| Formula | Symmetry | System | Functional | Remark | Result |
|---|---|---|---|---|---|
| CsNaK2I4 | P2/m | - | HSE | - | average distance from the Na site to its 6 nearest neighbors 3.482 Å |
| MgBi2ZrO6 | R-3 | - | MACE-MPA-0 (machine-learned potential) | - | K_0 90 GPa |
| TlInF2 | Imma | - | LDA | doubtful: the cell and its end members may not have kept one structure | mixing energy relative to TlF and InF in the P4/nmm structure -3.715 meV/atom |
| Zn2SiO4 | I-42m | - | GGA-PBEsol | - | CBM effective mass 0.35 m_0 |
| VRuCoSi3 | R3m | at 6 GPa | rev-vdW-DF2 | - | density of states within about 0.2 eV of the Fermi energy 0.700 states/eV per atom |
| TaPdGeSi | Pmn21 | - | GGA-PBEsol | - | volumetric mass density 10.23 g/cm³; average distance from each atom to its closest neighbor 2.555 Å; unit-cell parameter a 2.964 Å; b lattice parameter 6.139 Å; lattice parameter c 6.924 Å; average distance from the Ta site to its 10 nearest neighbors 2.775 Å |
| Ta2Co | I4/mcm | - | r²SCAN | - | density of states within about 0.4 eV of the Fermi energy 0.868 states/eV per atom; maximum phonon frequency at Γ (simulation cell) 326.6 1/cm |
| ordered Mg0.5Cd0.5ZnZr | Imma | - | HSEsol | - | mean atomic volume 19.0 Å³ per atom |